Calculated properties

Formula; Space group; Case; Method; Remark; ΔH_f [eV/atom]
orthorhombic NaP3O4Br2; Amm2, No. 38; -; PBEsol+D3(BJ); -; -1.2
orthorhombic Al2TaN3O; Immm, No. 71; -; RPA@r2SCAN; -; -0.5
triclinic HfTiTa2Se2Te6; P1, No. 1; -; rVV10; -; -0.6
tetragonal Cd5SSe4; I4/m, No. 87; -; DFT (r2SCAN); -; -0.7
hexagonal Co3Pd; P-6m2, No. 187; FM; MS0; -; -0.1
tetragonal YNi2Ge2; I4/mmm, No. 139; -; RPA@r2SCAN; -; -0.7
tetragonal CoNiAs; P4/nmm, No. 129; -; DFT (r2SCAN); -; -0.2
tetragonal Sc2O; I41/amd, No. 141; -; DFT (LDA); doubtful: it includes the strain energy of another functional's geometry; -2.3
triclinic Cu2AlGaSSe3; P1, No. 1; -; TM; doubtful: it includes the strain energy of another functional's geometry; -0.5
monoclinic Ca3Zn2As4; C2/m, No. 12; -; SOGGA; -; -0.8
cubic LiFe3C; Pm-3m, No. 221; -; MS-PBEl; -; 0.2
tetragonal Al2GaN2As; I4mm, No. 107; -; DFT (LDA); doubtful: it includes the strain energy of another functional's geometry; -0.4
CsMg2Zn2As3; Pmmm; -; DFT (LDA); doubtful: it includes the strain energy of another functional's geometry; -0.5
monoclinic Fe2TeSeS2; Pm, No. 6; -; PET-OMat-S (machine-learned potential); -; -0.3
hexagonal InGaSeTe; P-6m2, No. 187; -; rev-vdW-DF2; -; -0.4
rhombohedral Hg2CrAl3O8; R-3m, No. 166; -; MS-B86bl; doubtful: it includes the strain energy of another functional's geometry; -1.9
rhombohedral PbHg2ZnS4; R3m, No. 160; -; DFT (r2SCAN); -; -0.4
tetragonal LiMgPdSn; P4222, No. 93; -; DFT (r2SCAN); -; -0.5
BeMg4Te5; I-4; -; PET-MAD-S 1.6 (machine-learned potential); -; -0.9
tetragonal TaMnPd2; I4/mmm, No. 139; -; PET-OMat-S (machine-learned potential); not the ground state; -0.3
tetragonal AuIn2BiSe2; I-4m2, No. 119; -; DFT (r2SCAN); -; -0.2
ZnSnS3; R-3; -; DFT (LDA); doubtful: it includes the strain energy of another functional's geometry; -0.6
rhombohedral Y3Co7Pd2; R-3m, No. 166; -; BEEF-vdW; doubtful: it includes the strain energy of another functional's geometry; -0.2
tetragonal TiNbMo6; P4/mmm, No. 123; -; WC; doubtful: it includes the strain energy of another functional's geometry; -0.1